Computed values

When the recoil ejection of Mo from the surface of p(2×1)-O/Mo(110) with O at 0.5 ML in 3-fold hollow sites (Mo kicked along the outward surface normal with 11.75 eV, bonded by 10 Mo-Mo and 2 Mo-O bonds, 1.12 Å beneath the topmost atom, 1.12 nm² supercell, T = 0 K, single trajectory) is calculated with r2SCAN molecular dynamics, the peak magnitude of the restoring force acting on the Mo recoil is 4.86 eV/Å, the displacement of Mo along the outward surface normal at the maximum restoring force is 0.50 Å, the exit angle relative to the surface normal as the molybdenum breaks free is 29 degrees, the lateral translational energy of Mo upon detachment from the surface is 0.24 eV, the kinetic energy in the slab upon escape of the molybdenum atom is 1.70 eV and the maximum substrate atom displacement at the moment of Mo escape is 0.50 Å.